| compound | system | method | remark | E_sub per substitution of 2 F for one O on the pristine slab, using HF and producing H2O (negative when energetically favoured) [eV] |
|---|---|---|---|---|
| antipolar Pbca Hf0.5Zr0.5O2 (100) slab in vacuum (6 cation layers) | 1 O replaced (2 F for each) per 27 Å² surface cell per side, layer-by-layer Hf/Zr ordering, indices of the 10.0 × 5.2 × 5.1 Å bulk cell | r2SCAN on r2SCAN+rVV10 geometries | not checked against measurements; the bare film is only metastable | -2.667 |